Formula, Symmetry, Functional, Atomic volume [Å^3/atom]
CdZn3Te4, P-43m, DFT-PBE, 31.3